DFT results

According to HSE06, RhSeCl (P6_3mc, no. 186) has a calculated minimum direct energy gap of 2.57 eV.

At the HSE06 level, Y2S3 (Pnma, no. 62) shows a calculated minimum direct energy gap of 1.41 eV. Measurements on Y2S3 (monoclinic, P21/m) find a band gap of 2.58 eV.

At the r2SCAN+U level, La2Ga2VO7Br (P4bm) shows a net magnetization of 0.00 μB/atom.

According to r2SCAN+U, Ba2FeRuO6 (Fm-3m) has a calculated minimum direct energy gap of 1.23 eV.

According to r2SCAN linear response, mean field, RaReO3 (Pm-3m) has a linear-response MFA antiferromagnetic transition temperature T_N of 1419 K.

According to PBE, Sc13Fe2Sb3 (P-6, no. 174) has a density of 4.44 g/cm^3, an E_compound − E_competing phases of 47 meV/atom, an energy of cohesion of 4.37 eV per atom and a density of states at the Fermi level of 1.09 per eV per atom.

At the rev-vdW-DF2 level, cubic K2SnBr6 (Fm-3m, no. 225) shows a net magnetization of 0.00 μB/atom.

According to r2SCAN+rVV10, RbRuBr6 (R-3m, no. 166) has an E_compound − E_competing phases of 43 meV/atom.

According to r²SCAN, CrW3N6 (C2/m) has a density of 11.64 g/cm^3, an E_compound − E_competing phases of 31 meV/atom and an energy of cohesion of 6.18 eV per atom.

According to r²SCAN, FeMoI5 (Cmme) (remark: the magnetic order is undecided) has a net magnetization of 0.00 μB/atom.

According to PBE, Sb2O3 (P4_2/nmc, no. 137) has a net magnetization of 0.00 μB/atom.

At the r²SCAN level, TaWFe2B2 (Pmn21) shows a formation energy per atom of -0.44 eV per atom.

According to HSE06, SrLu2O4 (Cmcm, no. 63) has a formation energy per atom of -3.40 eV per atom.

At the PBE level, BaTm2O4 (Fd-3m) shows a V/N of 17.2 Å³/atom.

According to r2SCAN+D4, Li5BiI4 (P2_1/m, no. 11) has a net magnetization of 0.00 μB/atom.

At the r2SCAN+rVV10 level, Ag3Au5S4 (P1, no. 1) shows a net magnetization of 0.00 μB/atom.

At the r²SCAN level, Cs2CaSn4 (C2/c) shows a V/N of 44.0 Å³/atom.

At the r²SCAN level, Li2MnF6 (I41/amd) shows a calculated band-gap energy of 3.72 eV.

At the PBE level, CsB2F7 (C2, no. 5) shows a density of 2.66 g/cm^3, an E_compound − E_competing phases of 6 meV/atom and an energy of cohesion of 5.08 eV per atom.

At the r²SCAN level, K2MgGe4 (Fddd, no. 70) shows a net magnetization of 0.00 μB/atom.

According to PBE, perovskite-type LaRh3B has a formation energy per atom of -0.68 eV per atom.

At the PBE level, cubic La2CoMnO6 shows a formation energy per atom of -2.41 eV per atom.

At the optB86b-vdW level, Cs5TlTe2S (Amm2, no. 38) shows a V/N of 44.0 Å³/atom.

At the r2SCAN+U level, monoclinic Na2CoSiO4 shows a formation energy per atom of -2.29 eV per atom.